DFT results

- amorphous SiO2 with 4.1 OH per 100 Å² of surface, reaction [C6H4N3]* + MoO2Cl2 → Cl* + [C6H4N3]MoO2Cl at a full inhibitor layer of benzotriazole (bound by benzotriazole + OH* → C6H4N3* + H2O; 2.1 per nm²), less one molecule per cell,, surface cell area 1.45 nm², p = 10 Pa: transition-state theory on HSE06-D3(BJ)//r²SCAN+rVV10 (remark: not checked against measurements; an unconfirmed saddle; one patch of a glass that a learned potential made; the reference layer relaxed to a lower form; the slab has a lower form; with estimated vibrations) log10 of the rate constant of the reaction from the adsorbed state in s⁻¹ (400 °C) 1.5